{"compound": "p(2×2) asymmetric-dimer reconstruction of clean Ge(100)", "system": "surface Ge atom (bonded to 3 Ge, and to Cl of the adsorbate; 0.6 Å below the adsorbate-free surface's top heavy atom; one of 3 alike) beside reacted GeCl4 (split into Cl2Ge (on Ge) and 2 × Cl (on Ge)), coverage 0.78 per nm²", "method": "HSE06 ΔSCF on r2SCAN+rVV10 geometries", "remark": "its lab check passed, but had no case like this; a 3p hole stands in for the 3d one; other products may be lower", "core-level Ge 3d5/2 binding energy (from the vacuum level of the adsorbate-free surface, calibrated to one measured line) [eV]": 34.41, "core-level Ge 3d5/2 binding-energy shift (relative to the substrate's own line) [eV]": 0.59}